r2SCAN+rVV10 predicts that C2H4N8O2Zn (space group C2/c) has a minimum O–H interatomic distance of 0.98 Å, a shortest N–N bond length of 1.31 Å, a minimum C–N interatomic distance of 1.33 Å and a minimum Zn–O interatomic distance of 2.05 Å.
r2SCAN+rVV10 predicts that Cs2LaYSe4 (space group P-3m1) has a minimum Y–Se interatomic distance of 2.92 Å, a minimum La–Se interatomic distance of 3.01 Å and a minimum Cs–Se interatomic distance of 3.59 Å.
r2SCAN gives DyFe6Ge6 (space group Cmcm) a minimum Fe–Ge interatomic distance of 2.48 Å, a shortest Ge–Ge bond length of 2.51 Å and a minimum Dy–Ge interatomic distance of 2.83 Å.
r2SCAN predicts that Co$_{3}$Si$_{5}$Y$_{2}$ (space group Ibam) has a minimum Co–Si interatomic distance of 2.26 Å and a minimum Y–Si interatomic distance of 2.82 Å.
r2SCAN+U+rVV10 predicts that Ag$_{2}$Cl$_{8}$Cs$_{3}$Mn (space group P-3m1) has a minimum Ag–Cl interatomic distance of 2.38 Å, a minimum Mn–Cl interatomic distance of 2.45 Å and a minimum Cs–Cl interatomic distance of 3.24 Å.
r2SCAN predicts that AlMg$_{3}$Sc$_{4}$ (space group P4/mmm) has a minimum Sc–Al interatomic distance of 2.97 Å and a minimum Sc–Mg interatomic distance of 3.08 Å.
r2SCAN gives Ge$_{4}$IrLa$_{2}$Ni$_{3}$ (space group P4mm) a minimum Ni–Ge interatomic distance of 2.42 Å, a minimum Ir–Ge interatomic distance of 2.50 Å, a minimum La–Ge interatomic distance of 3.17 Å and a minimum La–Ni interatomic distance of 3.20 Å.
r2SCAN predicts that GeNi$_{2}$Sc (space group Cmcm) has a minimum Ni–Ge interatomic distance of 2.38 Å and a minimum Sc–Ge interatomic distance of 2.70 Å.
r2SCAN predicts that AuCu$_{6}$Ni$_{2}$ (space group R-3m) has a shortest Cu–Cu bond length of 2.34 Å, a shortest Ni–Ni bond length of 2.34 Å and a minimum Ni–Au interatomic distance of 2.55 Å.
r2SCAN predicts that CuLa$_{2}$Pt$_{3}$Zn$_{4}$ (space group P-4m2) has a minimum Cu–Zn interatomic distance of 2.49 Å, a minimum Pt–Zn interatomic distance of 2.49 Å and a minimum La–Pt interatomic distance of 3.20 Å.
r2SCAN gives CaLa$_{2}$Zn (space group P4/mmm) a minimum La–Zn interatomic distance of 3.20 Å and a shortest Ca–Ca bond length of 3.87 Å.
r2SCAN+rVV10 predicts that Rb5TaS4F2 (space group Amm2) has a minimum Ta–S interatomic distance of 2.27 Å and a minimum Rb–F interatomic distance of 2.66 Å.
r2SCAN+rVV10 gives C8H5NO3 (space group P21/c) a minimum C–H interatomic distance of 1.08 Å, a minimum C–O interatomic distance of 1.22 Å and a minimum C–N interatomic distance of 1.32 Å.
r2SCAN predicts that GaO$_{5}$PbTa (space group C2/c) has a minimum Ga–O interatomic distance of 1.84 Å, a minimum Ta–O interatomic distance of 1.96 Å and a minimum Pb–O interatomic distance of 2.47 Å.
r2SCAN predicts that Ag$_{4}$Ga$_{4}$La$_{3}$ (space group Immm) has a shortest Ga–Ga bond length of 2.60 Å, a minimum Ag–Ga interatomic distance of 2.62 Å, a minimum La–Ag interatomic distance of 3.29 Å and a minimum La–Ga interatomic distance of 3.29 Å.
r2SCAN predicts that Fe$_{3}$Ir$_{2}$Rh (space group Cmmm) has a minimum Fe–Ir interatomic distance of 2.58 Å and a minimum Fe–Rh interatomic distance of 2.58 Å.
r2SCAN gives CdO$_{6}$Pd$_{2}$Pt (space group Cmmm) a minimum Pt–O interatomic distance of 1.96 Å, a minimum Pd–O interatomic distance of 2.01 Å and a minimum Cd–O interatomic distance of 2.29 Å.
r2SCAN predicts that Ba$_{3}$Ca$_{7}$ (space group C2/m) has a shortest Ca–Ca bond length of 3.89 Å and a minimum Ba–Ca interatomic distance of 3.96 Å.
r2SCAN+rVV10 predicts that Br$_{6}$LiPbPu (space group P-31c) has a minimum Li–Br interatomic distance of 2.73 Å, a minimum Pu–Br interatomic distance of 2.87 Å and a minimum Pb–Br interatomic distance of 3.02 Å.
r2SCAN predicts that AgRhZn$_{6}$ (space group Pmm2) has a shortest Zn–Zn bond length of 2.55 Å, a minimum Rh–Zn interatomic distance of 2.62 Å and a minimum Ag–Zn interatomic distance of 2.68 Å.
r2SCAN gives CaNiGe2 (space group Immm) a minimum Ni–Ge interatomic distance of 2.38 Å and a minimum Ca–Ge interatomic distance of 2.92 Å.
r2SCAN+rVV10 predicts that Na2HgPdCl6 (space group P1) has a minimum Pd–Cl interatomic distance of 2.32 Å, a minimum Hg–Cl interatomic distance of 2.36 Å and a minimum Na–Cl interatomic distance of 2.69 Å.
r2SCAN predicts that CaIr$_{2}$K$_{3}$O$_{9}$ (space group P6$_{3}$/mmc) has a minimum Ir–O interatomic distance of 1.84 Å, a minimum Ca–O interatomic distance of 2.27 Å and a minimum K–O interatomic distance of 2.87 Å.
r2SCAN predicts that PtRhScTi (space group F-43m) has a minimum Sc–Pt interatomic distance of 2.76 Å, a minimum Sc–Rh interatomic distance of 2.76 Å and a minimum Ti–Rh interatomic distance of 2.76 Å.
r2SCAN gives YFe3CoB (space group P6/mmm) a minimum Fe–B interatomic distance of 2.12 Å, a minimum Fe–Co interatomic distance of 2.47 Å, a minimum Y–B interatomic distance of 2.94 Å and a minimum Y–Co interatomic distance of 2.94 Å.
r2SCAN+rVV10 gives Cl$_{4}$SnSr (space group I-4m2) a minimum Sn–Cl interatomic distance of 2.83 Å and a minimum Sr–Cl interatomic distance of 2.85 Å.
r2SCAN gives AuGa$_{12}$Zn$_{6}$ (space group R-3) a minimum Zn–Ga interatomic distance of 2.57 Å and a minimum Au–Ga interatomic distance of 2.62 Å.
r2SCAN gives Nb$_{2}$Pt$_{3}$Rh$_{3}$ (space group Pmmm) a minimum Nb–Rh interatomic distance of 2.72 Å, a minimum Rh–Pt interatomic distance of 2.74 Å and a shortest Pt–Pt bond length of 2.76 Å.
r2SCAN+rVV10 gives CsI$_{8}$RbTl$_{2}$ (space group I-4) a minimum Tl–I interatomic distance of 2.81 Å, a minimum Rb–I interatomic distance of 3.70 Å and a minimum Cs–I interatomic distance of 3.78 Å.
r2SCAN predicts that B$_{3}$Eu$_{5}$FO$_{9}$ (space group Pnma) has a minimum B–O interatomic distance of 1.37 Å, a minimum Eu–F interatomic distance of 2.41 Å and a minimum Eu–O interatomic distance of 2.43 Å.
r2SCAN gives Pd3B (space group P6322) a minimum Pd–B interatomic distance of 2.09 Å.
r2SCAN+rVV10 predicts that Ac$_{2}$INi$_{2}$ (space group P-6m2) has a shortest Ni–Ni bond length of 2.41 Å, a minimum Ac–Ni interatomic distance of 3.08 Å and a minimum Ac–I interatomic distance of 3.63 Å.